Simulation summary

With r2SCAN, we obtain for Ag2SnF6 (space group P21/c) a stiffness matrix element C44 of 8.0 GPa, a stiffness matrix element C55 of 7.9 GPa, a stiffness matrix element C66 of 6.7 GPa, a stiffness matrix element C15 of 4.8 GPa, a stiffness matrix element C25 of 3.3 GPa and a stiffness matrix element C35 of 2.2 GPa.
Calculations on hexagonal CsKPo2 (space group #187) with r2SCAN+rVV10 yield a N(E_F) including spin-orbit coupling of 0.25 per eV per atom.
With r2SCAN+rVV10, we obtain for triclinic C10H24CdCl2N4S2 (space group #2) a compression modulus of 16 GPa.
Calculations on orthorhombic Ta3WMn4 (space group #47) with r2SCAN yield an unscreened Drude ħω_p of 4.30 eV, an unscreened plasma energy (minimum over polarisation directions) of 3.72 eV, a lowest bulk plasmon energy of 22.92 eV, a fraction of incident sunlight absorbed by an opaque specimen of 43 %, a luminous transmittance of a 10 nm thick film of 10 % and a hyperbolic spectral bandwidth Δ(ħω) of 0.00 eV.
Calculations on Zr2GeN (space group P63/mmc) with r2SCAN yield a NN Zr–N separation of 2.28 Å and a NN Zr–Ge separation of 2.85 Å.
With HSE06, we obtain for LiMgIrO4 (space group Imma) a theoretical bandgap of 1.95 eV.
Calculations on trigonal AuInTe (space group #156) with r2SCAN+rVV10 yield an absorptive part of the interband relative permittivity at 3 eV of 13 and an absorptive part of the interband relative permittivity at 5 eV of 4.2.
Calculations on PuSi2 (space group P6/mmm) with r2SCAN yield an absorptive part of the interband relative permittivity at 0.5 eV of 48, an absorptive part of the interband relative permittivity at 0.75 eV of 49, an absorptive part of the interband relative permittivity at 1 eV of 39, an absorptive part of the interband relative permittivity at 1.25 eV of 33, an absorptive part of the interband relative permittivity at 1.5 eV of 34 and an absorptive part of the interband relative permittivity at 2 eV of 30.
With r2SCAN, we obtain for rhombohedral Sc4MgGa3 (space group #166) a 3d-projected local density of states at the Fermi level per eV per scandium atom of 0.81, a 4s-projected local density of states at the Fermi level per eV per gallium atom of 0.015 and a 4p-projected local density of states at the Fermi level per eV per gallium atom of 0.16.
Calculations on tetragonal Ti5Ir4In (space group #123) with r2SCAN yield a stiffness matrix element C11 of 352 GPa, a stiffness matrix element C12 of 85.6 GPa, a stiffness matrix element C13 of 118 GPa, a stiffness matrix element C33 of 289 GPa, a stiffness matrix element C44 of 77.8 GPa and a stiffness matrix element C66 of 67.0 GPa.
Calculations on AgScP2S6 (space group P-31c) with r2SCAN+rVV10 yield a stiffness matrix element C11 of 92.2 GPa, a stiffness matrix element C12 of 38.6 GPa, a stiffness matrix element C13 of 9.5 GPa, a stiffness matrix element C33 of 31.1 GPa, a stiffness matrix element C44 of 9.9 GPa and a stiffness matrix element C15 of -2.9 GPa.
With r2SCAN, we obtain for tetragonal Pd2Ge (space group #129) a stiffness matrix element C11 of 193 GPa, a stiffness matrix element C12 of 143 GPa, a stiffness matrix element C13 of 121 GPa, a stiffness matrix element C33 of 295 GPa, a stiffness matrix element C44 of 33.4 GPa and a stiffness matrix element C66 of 70.2 GPa.
With r2SCAN+rVV10, we obtain for triclinic C16H6CuN8 (space group #2) an absorptive part of the interband relative permittivity at 0.5 eV of 5.3, an absorptive part of the interband relative permittivity at 0.75 eV of 2.2, an absorptive part of the interband relative permittivity at 1 eV of 0.59, an absorptive part of the interband relative permittivity at 1.25 eV of 2.5, an absorptive part of the interband relative permittivity at 1.5 eV of 0.84 and an absorptive part of the interband relative permittivity at 2 eV of 1.2.
Calculations on monoclinic C6H5N3 (space group #11) with r2SCAN+rVV10 yield a NN H–N separation of 1.02 Å, a NN C–H separation of 1.07 Å, a C–C nearest-neighbor distance of 1.21 Å and a NN C–N separation of 1.32 Å.
With r2SCAN+rVV10, we obtain for orthorhombic CoSbTe3 (space group #62) an average atomic basin volume of cobalt from Bader analysis of 12.4 Å^3, an average atomic basin volume of antimony from Bader analysis of 26.6 Å^3 and an average atomic basin volume of tellurium from Bader analysis of 30.7 Å^3.
Calculations on CaCo3Ge2 (space group P6/mmm) with r2SCAN yield an average QTAIM charge of Ca of 1.37 e, an average QTAIM charge of Co of -0.26 e and an average QTAIM charge of Ge of -0.29 e.